CsS3Sn (space group P-1, #2) by r²SCAN+rVV10 -> C45 3.3 GPa, C46 -0.2 GPa, C56 0.9 GPa
Y2Pd3ZnSi4 (space group P-4m2) by DFT-r2SCAN -> bulk modulus B_0 132 GPa
RhScSn2 (space group Cmcm, #63) by DFT-r2SCAN -> n(Sc 3d) per atom summed over filled states 1.8, normalized first moment of the occupied Sc 3d projected density of states about E_F -2.09 eV, n(Rh 4d) per atom summed over filled states 8.5, normalized first moment of the occupied Rh 4d projected density of states about E_F -2.90 eV, n(Sn 5s) per atom summed over filled states 1.4, normalized first moment of the occupied Sn 5s projected density of states about E_F -8.18 eV
PS5Y5 (space group C2/m, #12) by DFT-r2SCAN -> unscreened Drude plasma energy 3.85 eV, lowest of the three principal unscreened plasma energies 3.29 eV, lowest bulk plasmon energy 1.75 eV, photon-energy span of the clear window above the plasmon 0.84 eV, total solar absorptance of an opaque surface 61 %, T_vis of a 10 nm film 90 %
HgI6InNp (space group P312, #149) by r²SCAN+U -> heat of formation -0.86 eV atom⁻¹
AgHg2InSe4 (space group I-42m, #121) by DFT-HSE06 -> calculated minimum direct band gap 0.36 eV, calculated E_gap with SO coupling 0.27 eV, calculated direct gap E_g,dir with spin-orbit coupling included 0.27 eV
α-sodium azide by DFT-HSE06 -> calculated minimum direct band gap 5.80 eV, calculated E_gap with SO coupling 5.35 eV
calcium diantimonide (space group Cmcm, #63) by r²SCAN+rVV10 -> ħω_p 4.53 eV, root mean square (RMS) electron velocity on the Fermi surface 9.52 ×10⁵ m/s, bulk resistivity × electron mean free path 26.5 ×10⁻¹⁶ Ω m², smallest principal plasma frequency 1.57 eV, ħω_p (max) 5.92 eV, product of bulk resistivity and mean free path (ρ_0λ) along the optimal axis 18.0 ×10⁻¹⁶ Ω m²
SiSnY (space group Cmcm, #63) by DFT-r2SCAN -> Fermi-level DOS projected onto Y 4d orbitals (per eV per Y atom) 0.52, Fermi-level DOS projected onto Sn 5s orbitals (per eV per Sn atom) 0.034, Fermi-level DOS projected onto Sn 5p orbitals (per eV per Sn atom) 0.36, Fermi-level DOS projected onto Si 3p orbitals (per eV per Si atom) 0.22
Fr2Cu2F7 (space group C2/m) by DFT-r2SCAN -> magnetisation μ_0M 0.059 T
CrO6PaTi (space group P-31c, #163) by r²SCAN+U -> m_e* (∥ ab) 3.0 m_e, electron effective mass along the c axis 3.0 m_e
PtYb (space group Pnma, #62) by DFT-r2SCAN -> mean Bader charge on ytterbium atoms 1.49 e, mean Bader charge on platinum atoms -1.49 e
KS3Tl (space group Cmc21, #36) by r²SCAN+rVV10 -> splitting of the top two valence bands 0.24 eV
Au3InTe4Ti (space group P-43m, #215) by DFT-r2SCAN -> r2SCAN-calculated gap in the absence of spin-orbit effects 1.17 eV
B2La2N2NiRu (space group P-4m2, #115) by DFT-r2SCAN -> mean Bader charge on lanthanum atoms 1.75 e, mean Bader charge on nickel atoms -0.16 e, mean Bader charge on ruthenium atoms -0.43 e, mean Bader charge on boron atoms 0.55 e, mean Bader charge on nitrogen atoms -2.00 e
PtC4O2N2H10Cl2 (space group P-1, #2) by r²SCAN+rVV10 -> m_e* (DOS) 5.4 m_e, N_C (300 K) 3.2e+20 cm⁻³, energy offset of the second conduction band from the first 0.36 eV, effective hole mass 4.6 m_e, valence band DOS mass 6.0 m_e, effective valence band density of states (300 K) 3.7e+20 cm⁻³
YSeF (space group Cmcm) by r²SCAN shifted to the HSE06 gap -> photon energy hν at the 1 per micron onset of direct absorption 3.83 eV, calculated absorption onset energy minus bandgap 0.47 eV, photon energy hν at the 10 per micron onset of direct absorption 4.06 eV, direct-transition absorption coefficient α(589 nm) 0.00 per μm, limiting efficiency of a 0.5-micrometre-thick solar cell based on the direct absorption spectrum 0.2 %
CuSe6Te2Tl3 (space group C2/m, #12) by r²SCAN+rVV10 -> total solar absorptance of an opaque surface 40 %, T_vis of a 10 nm film 16 %, width of the hyperbolic region 0.00 eV, mean imaginary dielectric constant ε₂ due to interband transitions at wavelengths of 800 to 2500 nm 34
ZnInMoO4 (space group Imma) by r²SCAN+U -> magnitude of e²qQ/h at the In site 49.1 MHz, highest nuclear quadrupole resonance frequency of indium 8.08 MHz, electric field gradient V_zz at Mo 1.77 ×10²¹ V/m², η_Q(Mo) 0.14, magnitude of e²qQ/h at the Mo site 0.942 MHz, highest nuclear quadrupole resonance frequency of molybdenum 0.281 MHz
C12H18MnO14S2 (space group P-1, #2) by DFT-HSE06 -> calculated minimum direct band gap 3.06 eV
Au2Cu6Ga (space group C2/m, #12) by DFT-r2SCAN -> atomic volume 13.6 Å³/atom
AsPSb2Zr4 (space group P-3m1, #164) by DFT-r2SCAN -> ρλ figure of merit along the worst transport axis 57.7 ×10⁻¹⁶ Ω m²
Ni2ScZr (space group Amm2, #38) by DFT-r2SCAN -> Ni–Ni nearest-neighbor distance 2.58 angstrom, Sc–Ni nearest-neighbor distance 2.65 angstrom, Zr–Ni nearest-neighbor distance 2.65 angstrom
B2Ba2Fe2MgO18P4 (space group P-1, #2) by r²SCAN+U -> n(Ba 5p) per atom summed over filled states 6.0, occupied Ba 5p band center relative to the valence band maximum -12.27 eV, n(Fe 3d) per atom summed over filled states 6.2, occupied Fe 3d band center relative to the valence band maximum -3.13 eV, n(B 2p) per atom summed over filled states 1.1, occupied B 2p band center relative to the valence band maximum -7.92 eV
F5GaMn (space group Immm, #71) by r²SCAN+U -> average atomic basin volume of manganese from Bader analysis 10.9 Å³, average atomic basin volume of gallium from Bader analysis 6.3 Å³, average atomic basin volume of fluorine from Bader analysis 14.9 Å³
Au15Ba2Pd2 (space group R-3m, #166) by DFT-r2SCAN -> atomic volume 20.1 Å³/atom
thiourea (CH4N2S) (space group Pnma) by r²SCAN+rVV10 shifted to the HSE06 gap -> long-wavelength limit of the optical refractive index n_∞ 1.81, electronic dielectric constant 3.28, n(589 nm) 1.86, birefringence in the long-wavelength limit 0.220, birefringence value (Δn) at λ = 589 nm 0.248, V-number 24
C10H8N2O5 (space group Ima2, #46) by r²SCAN+rVV10 -> atomic volume 9.5 Å³/atom
CaBiO(PO4) (space group P-1) by DFT-r2SCAN -> splitting of the top two valence bands 0.44 eV
C3Hf4P3Ti2 (space group C2/c, #15) by DFT-r2SCAN -> DOS(E_F) 0.46 per eV per atom
Ca2PdRh3Sn4 (space group P-4m2, #115) by DFT-r2SCAN -> ħω_p 4.07 eV, root mean square (RMS) electron velocity on the Fermi surface 4.49 ×10⁵ m/s, bulk resistivity × electron mean free path 14.2 ×10⁻¹⁶ Ω m², smallest principal plasma frequency 3.11 eV, ħω_p (max) 4.47 eV, product of bulk resistivity and mean free path (ρ_0λ) along the optimal axis 11.7 ×10⁻¹⁶ Ω m²
Ga2Ni4Y3 (space group C2/m, #12) by DFT-r2SCAN -> C46 11.2 GPa